Li2ZnGeTe4 [I-42m]; hybrid DFT (HSE06); calculated smallest direct gap: 1.324 eV